Simulation summary

compound  space group  case  theory  remark  result
Hf5NbIn2  I4/mmm  -  SG4  -  density of states within about 0.2 eV of the Fermi energy 0.872 states/eV per atom
BPt2(010) surface  Pnnm, #58  5.6 Å slab  DFT (r2SCAN)  doubtful  density of states within about 0.2 eV of the Fermi energy 0.492 states/eV per atom
Ir4Ti4Zr5(101) surface  I4/m, #87  7.9 Å slab  DFT (r2SCAN)  -  density of states within about 0.2 eV of the Fermi energy 0.966 states/eV per atom
YAu2  I4/mmm  (001) surface, 4.5 Å film  vdW-DF3-opt2  -  density of states within about 0.2 eV of the Fermi energy 0.682 states/eV per atom
SnTi2  -  slab model of the (10-10) surface, about 8 Å thick, with lead in place of the outermost tin  DFT (r2SCAN)  -  density of states within about 0.2 eV of the Fermi energy 1.018 states/eV per atom
Cu4Ni4Pt(110) surface  I4/mmm, #139  10.7 Å slab  DFT (r2SCAN)  -  density of states within about 0.2 eV of the Fermi energy 1.199 states/eV per atom
MgZn2Zr  -  slab model of the (110) surface, ≈12-Å-thick layer  hybrid DFT (HSE06)  -  density of states within about 0.2 eV of the Fermi energy 0.392 states/eV per atom
HfNbTi2C4  Cm  (010) surface, 4.7 Å film  r2SCAN+D3(BJ)-ATM  -  density of states within about 0.2 eV of the Fermi energy 0.425 states/eV per atom
MoRu2Si  P4/mmm, #123  -  r2SCAN-L  -  density of states within about 0.2 eV of the Fermi energy 0.575 states/eV per atom; average band velocity magnitude at E_F 5.285 10⁵ m/s
Au2Pd5Zn2  C2/m, #12  -  SG4  -  density of states within about 0.2 eV of the Fermi energy 0.462 states/eV per atom
CrRh3(11-20) surface  P-6m2, #187  5.3 Å slab  DFT-PBEsol  -  density of states within about 0.2 eV of the Fermi energy 1.601 states/eV per atom
tin arsenide (SnAs)  -  slab model of the (10-10) surface, about 10 Å thick, with phosphorus in place of the outermost arsenic  DFT-PBEsol  -  density of states within about 0.2 eV of the Fermi energy 0.451 states/eV per atom
Nb5Pd2  I4/mmm, #139  -  DFT-PBEsol  -  density of states within about 0.2 eV of the Fermi energy 0.894 states/eV per atom
Y3AgZn2  P4/mmm  (101) surface, 13.4 Å film  DFT-PBEsol  -  density of states within about 0.2 eV of the Fermi energy 0.960 states/eV per atom
Ga2PdPtZr2  P-6m2, #187  -  DFT (LDA)  -  density of states within about 0.2 eV of the Fermi energy 0.619 states/eV per atom
β-tungsten(110) surface  -  8.0 Å slab  hybrid DFT (HSE06)  -  density of states within about 0.2 eV of the Fermi energy 0.779 states/eV per atom
Cu2Ge2Ni3(0001) surface  R-3m, #166  12.3 Å slab  r2SCAN+rVV10  -  density of states within about 0.2 eV of the Fermi energy 0.402 states/eV per atom
S4SnW  Pmmn, #59  2D sheet, 1L  DFT (LDA)  -  density of states within about 0.2 eV of the Fermi energy 0.290 states/eV per atom
AuBiSr  P-6m2, #187  -  DFT (r2SCAN)  -  density of states within about 0.2 eV of the Fermi energy 0.220 states/eV per atom; average band velocity magnitude at E_F 3.950 10⁵ m/s
AlMn5  Cmmm, #65  -  DFT (r2SCAN)  doubtful  density of states within about 0.2 eV of the Fermi energy 0.845 states/eV per atom; spin polarization P close to the Fermi level 23.47 %; largest on-site spin moment 3.025 Bohr magnetons
N2ScZr(10-10) surface  R-3m, #166  9.2 Å slab  DFT (LDA)  -  density of states within about 0.2 eV of the Fermi energy 0.415 states/eV per atom
Sc3Se2Te2  C2/m, #12  -  DFT-PBEsol  -  density of states within about 0.2 eV of the Fermi energy 0.322 states/eV per atom
NbRuTa2(110) surface  Fm-3m, #225  6.8 Å slab  HISS+SOC  -  density of states within about 0.2 eV of the Fermi energy 0.570 states/eV per atom
Sc2AsTe  R-3m  -  r2SCAN+rVV10  -  density of states within about 0.2 eV of the Fermi energy 0.452 states/eV per atom; average band velocity magnitude at E_F 4.832 10⁵ m/s
AgAl2Co  I-4m2, #119  -  v2-sregTM  -  density of states within about 0.2 eV of the Fermi energy 0.386 states/eV per atom; average band velocity magnitude at E_F 4.985 10⁵ m/s
LiTl  Pm-3m  (110) surface, 16.9 Å film  rev-vdW-DF2  -  density of states within about 0.2 eV of the Fermi energy 0.356 states/eV per atom
AgAlSr2(010) surface  P2_1/m, #11  4.7 Å slab  hybrid DFT (HSE06)  -  density of states within about 0.2 eV of the Fermi energy 0.589 states/eV per atom
MgNbPt2(110) surface  P4/mmm, #123  8.1 Å slab  DFT-PBEsol  -  density of states within about 0.2 eV of the Fermi energy 0.771 states/eV per atom
AgInPtSc  -  slab model of the (110) surface, about 12 Å thick, with gold in place of the outermost silver  DFT-PBEsol  doubtful  density of states within about 0.2 eV of the Fermi energy 0.512 states/eV per atom
CMn6N2(11-20) surface  P-31m, #162  4.7 Å slab  DFT (r2SCAN)  -  density of states within about 0.2 eV of the Fermi energy 0.412 states/eV per atom; spin polarization P close to the Fermi level 20.04 %; largest on-site spin moment 3.470 Bohr magnetons
FeMnS2  P-4m2, #115  2D sheet, layer count 4  rVV10  doubtful: the average over energy may be far from the value at the Fermi level itself, and can even change the other way  density of states within about 0.2 eV of the Fermi energy 0.642 states/eV per atom
Al5Fe3  P4/mmm, #123  -  r2SCAN+SOC  -  density of states within about 0.2 eV of the Fermi energy 0.531 states/eV per atom